Compound, Space group, Method, Remark, Formation energy [eV per atom]
Ca2MoO5, C2, r2SCAN, -, -2.80
Cs3Ag3P2, R-3m, BLYP, doubtful: it includes the strain energy of another functional's geometry, -0.38
Te2SeSO8, Cm, PBEsol, -, -1.01
BaCuAs, P6_3/mmc, PET-OMAD-S (machine-learned potential), -, -0.75
Y3CuZrS7, P63mc, PBEsol, -, -1.74
Fe6CoNi2Si3, Imm2, PBEsol, -, -0.37
ordered Ta0.5Nb0.5As, Pc, MS-B86bl, -, -0.65
RbCa2O6I, R-3, PBEsol, -, -1.83
CdZnHg2SeTe3, Cm, r2SCAN+rVV10, doubtful: it includes the strain energy of another functional's geometry, -0.36
La2Ru4SiGe3N2, Amm2, r2SCAN, -, -0.67
ordered PbS0.4Se0.6, R3m, rev-vdW-DF2, doubtful: it relaxed to a cell whose proportions differ from the given one's by over 8%, -0.41
Fe7Al2, P-3m1, OFR2, doubtful: it includes the strain energy of another functional's geometry, -0.18
InGaPSb, R3m, vdW-DF-cx, doubtful: it includes the strain energy of another functional's geometry, -0.08
BaAuZn2, R-3m, PBEsol, -, -0.37
Ca2RhN2, I4/mmm, r2SCAN, -, -0.71
Pb2CdO2ICl, Cm, optPBE-vdW, -, -1.28
YGaH6, R-3m, revTPSS, -, -0.03
MgCdZn3Se5, Imm2, r2SCAN+rVV10, -, -0.92
KBaSeCl, P4/mmm, PBEsol, -, -1.98
CuCd2GaTe4, I-42m, PET-OMat-S (machine-learned potential), -, -0.35
Yb6NbO12, R-3, PBEsol, doubtful: two programs disagree under PBEsol, -2.93
Ti6Se5O, P-62m, vdW-DF-cx, doubtful: it includes the strain energy of another functional's geometry, -1.31
Ru7Ir, Fmm2, MACE-MPA-0 (machine-learned potential), -, -0.03
MoTi4C5, I4/m, SCAN, doubtful: it includes the strain energy of another functional's geometry, -0.85
MgZr4InC2, P-6m2, r2SCAN, -, -0.71
Ba2GaTaO6, Fm-3m, r2SCAN+rVV10, -, -3.09
TiPtSe4, P-3m1, optB88-vdW, -, -0.77
ZrZnIn, P6_3/mmc, HSE06, doubtful: it includes the strain energy of another functional's geometry, -0.15
ZrMnCoGe, F-43m, r2SCAN, -, -0.17
CaLaPd, I4mm, r2SCAN, -, -0.49
La6Zn4AlSn, I4/mmm, OFR2, doubtful: it includes the strain energy of another functional's geometry, -0.40
Rb2ZrClBr5, I4mm, r2SCAN+rVV10+SOC, -, -2.12